Simulation summary

With r²SCAN ΔSCF on HSE06 geometries, we obtain for an added Mg atom (bonded to 5 O at 2.10 to 2.22 Å and 1 H at 2.14 Å; 3.7 Å into the bixbyite In2O3 from the interface) at Mg on In's site with added H (charge 0; 3.8 Å into the bixbyite In2O3 from the interface) in a stack of bixbyite In2O3(001) capped with amorphous Al2O3 (remark: atoms' shifts narrowly missed their lab check; one small model of the interface) a core-level Mg 2p binding energy (from the valence band maximum of bixbyite In2O3, calibrated to one measured line) of 47.75 eV.
With PBEsol ΔSCF on r²SCAN geometries, we obtain for an added Mg atom (bonded to 7 O at 2.02 to 2.48 Å; 3.2 Å into the monoclinic HfO2(010) from the electrode's outer plane) at Mg on Hf's site (3.2 Å into the monoclinic HfO2(010) from the electrode's outer plane) in a stack of Mo(110)/monoclinic HfO2(010)/Mo(110) with an excess of 5.6 O atoms nm⁻² (remark: atoms' shifts narrowly missed their lab check; one small model of the interface; the oxide's binding energies are probably too high) a Mg 2p XPS peak position in binding energy (E_F = 0, calibrated to one measured peak) of 49.61 eV.